| compound | case | method | remark | activation energy in the easiest direction minus the bulk's [eV] | activation energy in the easiest direction minus the bulk's, plus the segregation energy [eV] |
|---|---|---|---|---|---|
| chlorine diffusion along the Σ=5 (001) twist boundary of face-centred cubic Ir | - | PBEsol | the same calculation in r2SCAN missed its lab check; may depend on the cell's width | -1.11 | -3.04 |
| F diffusion along the coincident-site Cu(111)/TaN(0001) heterointerface (N-terminated, WC-type TaN) | 4:3 surface unit cells, twist angle 30°, in-plane strain in TaN of -0.6% and -0.6% | r²SCAN | this method missed its lab check; an idealized interface; some host atoms leave their sites in the lowest form | -0.30 | -0.96 |
| Re diffusion along the Σ11 (113)[1-10] symmetric tilt grain boundary in fcc Rh | - | PBEsol | the same calculation in r2SCAN missed its lab check; not relaxed in its magnetic state | -1.78 | -1.80 |
| Mn diffusion along the Σ7 (21-30)[0001] symmetric tilt grain boundary in hcp Ru | - | r²SCAN | this method missed its lab check; may depend on the cell's width | -2.43 | -3.15 |